Computed values

amorphous InGaZnO4 (cooled at 3 K/ps), O atom (bonded to 2 Ga and 1 Zn; 2.97 Å from the defect) at an O vacancy holding two H (charge 0; as two H on metals; the missing O was bonded to 2 In and 1 Ga; nearest metals Ga at 1.9 Å, In at 2.0 Å, In at 2.5 Å, Zn at 3.1 Å and Ga at 3.4 Å) by DFT (r2SCAN) (remark: not checked against measurements; a learned potential made the glass; with the core hole its sign may differ) -> O 1s XPS binding energy shift (initial-state approximation) referenced to the mean of all O sites in the defect-free film 0.12 eV, defect-induced initial-state shift in the O 1s binding energy of the same atom -0.06 eV